Task: estimate the PET-OMat-S (machine-learned potential) result for W2MoAl7Co (Cm).
Answer: bulk elastic modulus 149 GPa

Q: What does DFT-r2SCAN give for RhV (Cmmm, #65) (ε_biax = -1% in the (001) plane)?
A: The unit-cell parameter a is 5.681 angstrom, the unit-cell parameter b is 6.634 angstrom, the lattice parameter c is 2.817 angstrom, the ρ is 9.626 g/cc, the avg. NN distance rNN is 2.471 angstrom and the shortest bond length from Rh to its first coordination sphere is 2.621 angstrom.

Task: estimate the r²SCAN+rVV10 result for SnC2O4 (C2/c, #15) (ε_biax = -1% in the (001) plane) (remark: doubtful).
Answer: electron band mass 4.28 mₑ

Task: estimate the DFT-r2SCAN result for InSnO4 (I-4m2, #119) (ε_biax = -1.2% in the (110) plane).
Answer: unit-cell parameter a 4.072 angstrom, lattice parameter c 10.35 angstrom, ρ 5.762 g/cc, avg. NN distance rNN 2.059 angstrom, shortest bond length from In to its first coordination sphere 2.108 angstrom and maximum distance from In to its first-shell neighbors 2.238 angstrom